Within PBEsol on r2SCAN geometries, Li dissolved in orthorhombic RhSi [Pnma] (rich limits set by the pure elements or spontaneous vacancies, ignoring other compounds) (remark: the same calculation in r2SCAN missed its lab check) is found to have an activation energy for Si-vacancy-mediated diffusion at equilibrium under Rh-rich conditions, referenced to the most stable site of 2.10 eV and an equilibrium E$_a$ for Si-vacancy-assisted diffusion from the ground-state site, Si-rich of 5.77 eV.